Simulation summary

DFT-r2SCAN run on Hf3NiPdAuAl3 (P-6) finished: electric field gradient V_zz at Al = -0.65 ×10²¹ V/m², electric field gradient asymmetry η at the aluminum nucleus = 0.64, magnitude of e²qQ/h at the Al site = 2.32 MHz, highest-frequency Al NQR line = 0.652 MHz
DFT-HSE06 run on CuPSe3 (C2/m) finished: largest absolute integrated magnetization in any Cu atomic sphere = 0.38 μ_B
DFT-r2SCAN run on EuAg4Sb2 (R-3m) finished: Eu 5d contribution to N(E_F) in states per eV per Eu atom = 0.30, Eu 4f contribution to N(E_F) in states per eV per Eu atom = 0.55, Ag 4d contribution to N(E_F) in states per eV per Ag atom = 0.021, Sb 5s contribution to N(E_F) in states per eV per Sb atom = 0.013, Sb 5p contribution to N(E_F) in states per eV per Sb atom = 0.18
DFT-HSE06 run on MgSb2S4 (C2/m) finished: calculated min. direct gap = 2.47 eV, calculated SOC-corrected band gap = 1.94 eV, calculated E_g^dir (with SOC) = 2.43 eV